Simulation summary

MgScPt [P-62m], (10-10) surface, 12.3 Å film by DFT-HSE06 => computed energy band gap 0.00 eV
Zr2TiSiO8 [Cmm2], neutral Zr vacancy (site 2 of 2), 48-atom cell, chemical potentials of the pure elements by optB88-vdW (remark: doubtful: it includes the strain energy of another functional's geometry) => formation energy 15.03 eV
Ca-Mg-Au compound CaMg2Au3 [P4/mmm] by DFT-HSE06 => stiffness matrix element C33 128.6 GPa, stiffness matrix element C44 37.45 GPa, ν_VRH 0.287, speed of sound (longitudinal, polycrystalline) 3.520 km s⁻¹, shear sound speed (polycrystalline) 1.925 km s⁻¹, Debye characteristic temperature from elastic data 236.4 K
SrScHfPt2, (100) film, about 9 Å thick, with Ni for the outermost Pt by DFT-HSE06 => computed energy band gap 0.00 eV
Ca-Y-Zn compound CaY2Zn2, thin (100)-oriented layer, ~12 Å thick, indexed on the ordered crystal's axes, outermost Y replaced by Sc by vdW-DF-C09 => electron work function 2.47 eV
Ti3Nb3GeSi2 [P-62m], (10-10) surface, 17.7 Å thick by SG4 (remark: doubtful: it includes the strain energy of another functional's geometry) => γ_surf 2.79 J m⁻²
Ta-Ni-Pt compound Ta4NiPt [I422] by DFT-HSE06 => DOS near E_F (about ±0.4 eV) 0.601 states/eV per atom, shear modulus (VRH average) 113.3 GPa, VRH Young's modulus 294.6 GPa, ν_VRH 0.299, speed of sound (longitudinal, polycrystalline) 4.914 km s⁻¹, shear sound speed (polycrystalline) 2.629 km s⁻¹
Ti6TeSe5 [Cmm2] by rev-vdW-DF2 (remark: doubtful: it relaxed to a cell whose proportions differ from the given one's by over 8%) => formation energy from the elements -1.05 eV per atom
NbMoHfTiO8 [P2] by DFT-r2SCAN => maximum local spin moment 2.318 μB, mixing enthalpy with respect to C222 NbMoTi2O8 and C222 NbMoHf2O8 1.282 meV/atom
MoO2Cl2, sheet by N12 => electron affinity (EA) 5.53 eV
In2Al4P3Sb3 [P3m1] by r2SCAN0 => computed widest band gap in the vicinity of the Fermi level 1.309 eV, computed occupied-unoccupied gap 1.309 eV
Ca-Mg-La compound CaMg4La5 [P4/mmm], (110) surface, 11.1 Å thick by r2SCAN+SOC => electron work function 3.01 eV